Computed values

At the DFT (r2SCAN) level, the Sn–Li complex (Sn_Ga–Li_Zn) in monoclinic Ga1 In1 O4 Zn1 [P2/m] (Ga/Zn row ordering, q = 0) shows a net atomic charge from Bader analysis for one O atom 1.3 Å from the center of the defect of -1.31 e, a net atomic charge from Bader analysis for one O atom 1.5 Å from the center of the defect of -1.30 e, a net atomic charge from Bader analysis for one O atom 2.6 Å from the center of the defect of -1.32 e, an avg. Bader charge (2 O sites, 2.8 Å from defect center) of -1.31 e, a net atomic charge from Bader analysis for one Ga atom 2.8 Å from the center of the defect of 1.92 e and a net atomic charge from Bader analysis for one Ga atom 2.9 Å from the center of the defect of 1.93 e.
According to HSE06 ΔSCF on r²SCAN+rVV10 geometries, an O atom (in a molecule with no bond to the surface; bonded to H and C; donating an H bond to O) of intact adsorbed acetylacetone (enol) on a-SiO2 with OH coverage of 4.1 nm⁻² (surface concentration Γ = 0.69 nm⁻²) (remark: its lab check passed, but had no case like this; one small patch, and a learned potential made the glass; the surface is metastable, as it has a lower form) has an O 1s core-level binding energy (CLBE, from the surface's pre-adsorption vacuum level, aligned to one measured peak) of 538.76 eV and an oxygen 1s core-electron binding energy shift (ΔCEBE) from the same level in the substrate of 0.59 eV.
According to PBEsol on HSE06 geometries, the Fe–Zn complex (Fe_i–Zn_Si) in Si (charge 0, spin 2, about Cs symmetry, nucleus: Si with 4 Si at 2.34 to 2.36 Å, 4.81 Å from the atom with the most spin, mean of 2 alike) (remark: the isotropic part lacks core polarization) has a ²⁹Si isotropic hyperfine coupling constant of -6.01 MHz and a ²⁹Si anisotropic HFCC A_aniso (A∥ = A_iso + 2A_aniso) of -1.54 MHz.
According to DFT (r2SCAN), a freestanding [2-1-10]-oriented nanowire, 0.8 nm in diameter, of hexagonal Ru [P63/mmc] (periodic cell of 10 atoms, current parallel to the wire, at 300 K) (remark: not checked against measurements; magnetic here, unlike the bulk, perhaps spuriously; functionals differ widely on its moments) has a Sharvin conductance of 8.90 G₀, a G_ballistic/A of 1.38 ×10¹⁵ S/m², a ballistic conductance per unit area relative to bulk of 0.945, a conductivity relative to bulk at the same constant relaxation time of 0.558 and a G↑/(G↑ + G↓) in the ballistic limit (↑ = majority spin) of 52 %.
At the r²SCAN ΔSCF on r²SCAN+rVV10 geometries level, a surface Mo atom (bonded to 10 Mo, and to Xe of the adsorbate; level with the adsorbate-free surface's top heavy atom) beside reacted XeF2 (split into Xe (on Mo) and 2 × F (on Mo)) on bare Mo(110) (coverage 0.89 per nm²) (remark: its lab check passed, but had no case like this; other products may be lower) shows a Mo 3d5/2 core-electron binding energy (CEBE) from EF on a scale anchored to one measured line of 227.62 eV, a molybdenum 3d5/2 core-electron binding energy shift (ΔCEBE) from the same level in the substrate of -0.28 eV, a Mo 3d5/2 initial-state shift vs. the substrate line of -0.12 eV and a final-state relaxation term in BE(Mo 3d5/2) − BE(substrate Mo 3d5/2) of -0.16 eV.
According to HISS, S replacing O (S_O) in monoclinic HfO2 (O site, CN = 3 (Hf), d_avg = 2.08 Å, M = 1 μB (q = +5), 0 μB (q = +4)) (remark: it has rearranged away from the named sites; one charge is never the lowest (negative U); the same atoms are lower as another defect; an unsure charge correction; such values missed their lab check) has a FWHM at 0 K of the luminescence from electron capture by a centre of charge +5 of 0.51 eV.